Simulation summary

When an H atom (of a hydroxyl; nearest O at 1.000 and 1.71 Å; its O has Zn at 1.96 Å (which has 4 O), Zn at 2.18 Å (5 O), In at 2.28 Å (6 O)) at interstitial H (charge -1; as a hydroxyl; nearest metals Zn at 2.5 Å, Zn at 2.7 Å, In at 2.8 Å, Zn at 2.8 Å and In at 3.1 Å) in In-Zn-O in the amorphous phase (In:Zn at. ratio 1:2) is calculated with r²SCAN (remark: such values missed their lab check, which had only other elements; a learned potential made the glass; it may ionize in a larger cell; metals trap two of the electrons, and in HSE06 such forms are almost never as stable as charge +1; includes a lasting rearrangement of the glass), the quadrupole coupling C_Q of ²H is 0.194 MHz and the field-gradient asymmetry η is 0.03.
When the close-packed step with a square microfacet (A-step) on the Ti termination of the (111) surface of cubic TiN (titanium mononitride) (space group Fm-3m, cubic) (unreconstructed, one layer high, from the vicinal (223) surface with terraces 12.0 Å wide, second lowest-energy edge termination in PBEsol at midway chemical potentials, whose least coordinated atom is Ti with 3 neighbours, with 0.33 more N atoms per period than the crystal and its terraces would have, for the N atom with 5 neighbours within 2.53 Å) is calculated with PBEsol, the outward displacement from the bulk site (normal to the vicinal surface) is 0.07 Å and the mean change in its bond lengths from the bulk is -1.5 %.
We ran r2SCAN+rVV10//rev-vdW-DF2 on solid Ru(thd)3 (molecular crystal, C2/c, Z = 4 per primitive cell, hypothetical packing taken from the Sc analogue, ordered model of a disordered structure) (remark: the same calculation in rev-vdW-DF2 missed its lab check on differences between like compounds) and found that its static sublimation energy (no vibrations) is 158.2 kJ/mol and its sublimation enthalpy at 298 K (estimated as the static energy minus 2RT) is 153.3 kJ/mol.
We ran rev-vdW-DF2//r2SCAN+rVV10 on the reaction Al(CH3)3(g) → Al(CH3)2* + CH3* (dissociative adsorption) at the two atoms of one dimer (bare As and bare As) on clean AlAs(001)-c(4×4)β (the dimer is the middle one of its block, 1.28 nm² cell) (remark: not checked against measurements) and found that its adsorption energy before reaction (negative if bound) is -0.57 eV and its reaction energy (from the separated reactants to the product) is -0.94 eV.
We ran r2SCAN+rVV10//rev-vdW-DF2 on SiH2Cl2 on EtCp-covered Ni/Si-terminated NiSi(111) (1.9 EtCp per nm²) (1.54 nm² surface supercell) (remark: the same calculation in rev-vdW-DF2 missed its lab check on clean surfaces; an adsorbed state may be short-lived; the clean surface's cell may differ in width) and found that its change in adsorption energy from the clean surface (positive if weaker) is -0.06 eV.
We ran ωB97X-D3(BJ) on the first-order saddle point on the gas-phase protolysis pathway from SiH(CH3)(OH)2 + H2O to SiH(OH)3 + CH4 (singlet reaction channel) and found that its Si-C distance (breaking bond) is 2.14 Å, its Si-C Mayer bond order (breaking bond) is 0.66, its H-O distance (breaking bond) is 1.24 Å, its H-O Mayer bond order (breaking bond) is 0.42, its Si-O distance (forming bond) is 1.89 Å and its Si-O Mayer bond order (forming bond) is 0.71.
We ran r2SCAN+rVV10 on the band of the rock of CH3 bonded to Si (mixed with the antisymmetric Si-C stretch of CH3 bonded to Si; the lower in wavenumber of 2 such; one mode per cell) at the reacting site after the step O-H* + SiMe3(OEt) → O-SiMe2(OEt)* + CH4 on OH-terminated amorphous SiO2 (4.1 OH nm⁻²) (1.5 nm² supercell) (remark: not checked against measurements; one small patch, and a learned potential made the glass; the product may have lower forms) and found that its infrared intensity (per cell, field normal to the surface) is 0.9 km/mol.
We ran r²SCAN on a Zn atom (bonded to 4 O; 3.97 Å from the defect) at an O vacancy holding one H (charge +1; as H on metal; the missing O was bonded to 2 Ga and 1 Zn; nearest metals Zn at 1.6 Å, Ga at 1.7 Å, Ga at 3.1 Å, Ga at 3.1 Å and Ga at 3.3 Å) in a-In–Ga–Zn–O with cation ratio In:Ga:Zn = 1:4:1 (remark: such values missed their lab check; a learned potential made the glass) and found that its quadrupole coupling C_Q of ⁶⁷Zn is 22.6 MHz and its field-gradient asymmetry η is 0.39.